Simulation summary

HfTi4N5 [R-3m], neutral Ti vacancy (site 1 of 2), calculated in a cell of 40 atoms | PBEsol | near-Fermi-level density of states (DOS, window half-width ≈ 0.4 eV) 0.367 states/eV per atom
Ti4CdAlC2 [P-6m2], Zn-on-Al substitution, substituted fraction x = 1/4 | PBE | near-Fermi-level density of states (DOS, window half-width ≈ 0.4 eV) 0.592 states/eV per atom
Bi2O2Te [I4/mmm] | PBE | near-Fermi-level density of states (DOS, window half-width ≈ 0.4 eV) 0.062 states/eV per atom
Nb2CAl MAX phase [P63/mmc], neutral Nb vacancy, calculated in a cell of 32 atoms | r²SCAN+SOC | near-Fermi-level density of states (DOS, window half-width ≈ 0.4 eV) 0.368 states/eV per atom
WMoN2 [P3m1], Ta-on-Mo substitution (site 1 of 2), x_Ta = 12.5% | PBE | near-Fermi-level density of states (DOS, window half-width ≈ 0.4 eV) 0.360 states/eV per atom
TiTaGe2Si2 [C2], In-on-Si substitution (10-fold site), x_In = 12.5% | PBEsol | near-Fermi-level density of states (DOS, window half-width ≈ 0.4 eV) 0.302 states/eV per atom
ZrCuSiAs [P4/nmm], Ni-on-Si substitution, x_Ni = 25% | r2SCAN | near-Fermi-level density of states (DOS, window half-width ≈ 0.4 eV) 0.316 states/eV per atom
Zr3O [P6322] | PBE | near-Fermi-level density of states (DOS, window half-width ≈ 0.4 eV) 0.704 states/eV per atom
CoNiAl2 [Pmma] | PBE | near-Fermi-level density of states (DOS, window half-width ≈ 0.4 eV) 0.544 states/eV per atom
Mo2PAs3 [Cm] | PBEsol | near-Fermi-level density of states (DOS, window half-width ≈ 0.4 eV) 0.343 states/eV per atom
NaTlIn2C2 [P-6m2], Cd-on-Tl substitution, substituted fraction x = 1/4 | PBEsol | near-Fermi-level density of states (DOS, window half-width ≈ 0.4 eV) 0.289 states/eV per atom
HfTa4C5 [R-3m], Zr substituting for Hf, 1 in 4 | PBEsol | near-Fermi-level density of states (DOS, window half-width ≈ 0.4 eV) 0.285 states/eV per atom
CoCu2 [Fm-3m], Ru-on-Co substitution, x_Ru = 25% | LAK | near-Fermi-level density of states (DOS, window half-width ≈ 0.4 eV) 0.449 states/eV per atom | spin polarization near the Fermi level -30.16 % | total spin moment per cell 7.979 μ_B | maximum site-projected spin moment 1.994 μ_B
W6Ta [P-1] | PBE | near-Fermi-level density of states (DOS, window half-width ≈ 0.4 eV) 0.395 states/eV per atom
β-MoTe2, Sb-on-Te substitution (site 3 of 4), substituted fraction x = 1/16 | PBE+D3(BJ) | near-Fermi-level density of states (DOS, window half-width ≈ 0.4 eV) 0.361 states/eV per atom
cubic perovskite SrNbO3 [Pm-3m] | LDA | near-Fermi-level density of states (DOS, window half-width ≈ 0.4 eV) 0.247 states/eV per atom
TaMoS2Se2 [P-6m2], Nb-on-Ta substitution, substituted fraction x = 1/4 | optB88-vdW (remark: doubtful) | near-Fermi-level density of states (DOS, window half-width ≈ 0.4 eV) 0.402 states/eV per atom
RuBr3 [P63/mcm], Cl substituting for Br, 1 in 18 | rev-vdW-DF2 (remark: doubtful) | near-Fermi-level density of states (DOS, window half-width ≈ 0.4 eV) 0.627 states/eV per atom
Mo3RuNi2Si3 [P3m1] | LDA | near-Fermi-level density of states (DOS, window half-width ≈ 0.4 eV) 0.437 states/eV per atom
ZrSiO [P4/nmm], neutral Zr vacancy, calculated in a cell of 24 atoms | LAK | near-Fermi-level density of states (DOS, window half-width ≈ 0.4 eV) 0.157 states/eV per atom
Cr3Si-type Mo3Si | PBEsol | near-Fermi-level density of states (DOS, window half-width ≈ 0.4 eV) 0.484 states/eV per atom
MgZn [Amm2] | rSCAN | near-Fermi-level density of states (DOS, window half-width ≈ 0.4 eV) 0.272 states/eV per atom
Ti3Co3Si2Ge [P-6] | PW91 | near-Fermi-level density of states (DOS, window half-width ≈ 0.4 eV) 0.782 states/eV per atom | maximum site-projected spin moment 0.000 μ_B
NbSSe, Bi substituting for Nb in a sheet, 14.3% Bi | GFN1-xTB (tight binding) | near-Fermi-level density of states (DOS, window half-width ≈ 0.4 eV) 0.831 states/eV per atom